Calculated properties

compound & case & theory & remark & result \\
\hline
amorphous La2Hf2O7 & reaction La-O + HF → La-F + H-O of one molecule with one La-O bond, at one 2.39 Å bond picked for a low transition state, with the attacked La bonded to 8 O, and the leaving O to 1 Hf and 2 La at angles of 100° and 115° to the bond, in the product & r2SCAN+rVV10 & a learned potential made the glass; other bonds change too; the molecule falls apart with no barrier; the attacked bond doesn't fully break & Bader charge of the attacked La 2.16 e; Bader charge of the leaving O -1.38 e; Bader charge of the molecule's F -0.83 e; Bader charge of the transferred H 0.65 e \\
amorphous phase of La2O3 & reaction La-O + NH3 → La-NH2 + H-O of one molecule with one La-O bond, representative La–O bond of 2.34 Å, attacked La 7-coordinated by O, leaving O bonded to 4 La at 96°, 102° and 102° to the bond, product state & r2SCAN+rVV10 & a learned potential made the glass; other bonds change too; the attacked bond doesn't fully break & Bader charge of the attacked La 2.08 e; Bader charge of the leaving O -1.42 e; Bader charge of the molecule's N -1.38 e; Bader charge of the transferred H 0.62 e \\